{"formula": "periodic bulk crystal of AlF3", "sg": "R-3c", "case": "etch reaction AlF3(s) + 2 HCOOH(g) → AlF(HCOO)2(g) + 2 HF(g)", "xc": "ωB97M-V//r2SCAN+rVV10", "remark": "only r2SCAN+rVV10 has a lab check's verdict", "overall reaction energy per atom removed [eV]": 3.04}
{"formula": "(010) surface of fluorinated β-Ga2O3, 11.6 F atoms/nm²", "case": "reaction Ga* + 3 F* + 3 SiH4(g) → Ga vacancy + GaH3(g) + 3 SiH3F(g) at a top Ga atom (originally bonded to 3 F and 2 O), in-plane supercell area: 1.37 nm2", "xc": "HSE06-D3(BJ)//r2SCAN+rVV10", "remark": "r2SCAN+rVV10 missed its lab check on which materials etch; the surface is metastable, as it has a lower form", "overall reaction energy per atom removed [eV]": 2.87}
{"formula": "amorphous Al2O3 with 7.2×10¹⁴ F atoms/cm²", "case": "reaction Al* + 3 F* + 2 HNMe2(g) → Al vacancy + AlF(NMe2)2(g) + 2 HF(g) at a top Al atom (originally bonded to 2 O and 2 F), in-plane supercell area: 1.11 nm2", "xc": "rev-vdW-DF2//r2SCAN+rVV10", "remark": "r2SCAN+rVV10 missed its lab check on which materials etch; one patch of a glass that a learned potential made; the surface is metastable, as it has a lower form", "overall reaction energy per atom removed [eV]": 4.67}
{"formula": "LaF3(0001)", "case": "reaction La* + 3 F* + Si(CH3)3(OCH3)(g) → La vacancy + LaF2(OCH3)(g) + SiF(CH3)3(g) at a top La atom (originally bonded to 9 F), in-plane supercell area: 1.33 nm2", "xc": "rev-vdW-DF2//r2SCAN+rVV10", "remark": "r2SCAN+rVV10 missed its lab check on which materials etch", "overall reaction energy per atom removed [eV]": 5.42}
{"formula": "chlorinated m-HfO2(-111) with 9.2 Cl/nm²", "case": "reaction Hf* + 4 Cl* + en(g) → Hf vacancy + HfCl4(en)(g) (en = ethylenediamine) at a top Hf atom (originally bonded to 4 O and 3 Cl), in-plane supercell area: 1.31 nm2", "xc": "RPBE//r2SCAN+rVV10", "remark": "not checked against measurements; includes the strain of a crowded layer; may include a rearrangement of the surface", "overall reaction energy per atom removed [eV]": -3.64}
{"formula": "β-ZrF4(100) with one ZrF4 adunit", "case": "reaction Zr* + 4 F* + 3 Hhfac(g) → ZrF(hfac)3(g) + 3 HF(g) at the added Zr atom (originally bonded to 6 F), in-plane supercell area: 1.54 nm2", "xc": "r2SCAN+rVV10", "remark": "this method missed its lab check on which materials etch", "overall reaction energy per atom removed [eV]": 1.52}
{"formula": "HfF4(100) surface with one added formula unit of HfF4", "case": "reaction Hf* + 4 F* + HI(g) → HfF3I(g) + HF(g) at the added Hf atom (originally bonded to 6 F), in-plane supercell area: 1.52 nm2", "xc": "HSE06-D3(BJ)//r2SCAN+rVV10", "remark": "r2SCAN+rVV10 missed its lab check on which materials etch", "overall reaction energy per atom removed [eV]": 1.91}
{"formula": "m-ZrO2(-111) fluorinated to 18.0 F per nm²", "case": "reaction Zr* + 4 F* + 2 Hhfac(g) → Zr vacancy + ZrF2(hfac)2(g) + 2 HF(g) at a top Zr atom (originally bonded to already come out onto the surface, 6.4 Å from its site, and has 6 F), 1.33 nm² cell of a rebuilt version of the surface", "xc": "r2SCAN+rVV10", "remark": "this method missed its lab check on which materials etch; the surface has many rebuilt forms, and lower ones may exist; the surface is metastable, as it has a lower form", "overall reaction energy per atom removed [eV]": 2.11}